Simulation summary

SnCa2Ba (Cmcm, orthorhombic), under biaxial strain of +0.8% in the (001) plane by MACE-MPA-0 (machine-learned potential) (remark: doubtful: it relaxed to a cell whose proportions differ from the given one's by over 8%) => energy relative to the unstrained cell 0.704 meV/atom, mean in-plane stress, positive in tension 0.348 GPa
CaTiGe2O7 (C2), -0.5% biaxial strain in the (001) plane by PBEsol => energy relative to the unstrained cell 0.435 meV/atom, mean in-plane stress, positive in tension -0.880 GPa
Fe4TiMg (F-43m, cubic), uniaxial [111] strain of +1%, laterally clamped by EAM (force field) => energy relative to the unstrained cell 1.142 meV/atom, uniaxial stress, positive in tension 2.568 GPa
w-indium mononitride, under biaxial strain of +1.5% in the (0001) plane by SCAN => energy relative to the unstrained cell 4.352 meV/atom, mean in-plane stress, positive in tension 3.557 GPa
GdNbO4 (C2/c), +3% biaxial strain in the (001) plane by SevenNet-0 (machine-learned potential) (remark: doubtful) => energy relative to the unstrained cell 6.432 meV/atom, mean in-plane stress, positive in tension 1.841 GPa
TiWZr2Te8 (C2/m, monoclinic), under biaxial strain of -4.5% in the (100) plane by rev-vdW-DF2 (remark: doubtful: two programs disagree under rev-vdW-DF2) => energy relative to the unstrained cell 34.31 meV/atom
LiLa2TaO6 (P21/c), +2.4% shear strain between [100] and [010] by TM => energy relative to the unstrained cell 1.336 meV/atom, shear stress 1.288 GPa
TiRuSi (Pnma), -1% uniaxial strain along [010] by HSE06 => energy relative to the unstrained cell 0.937 meV/atom, uniaxial stress, positive in tension -1.953 GPa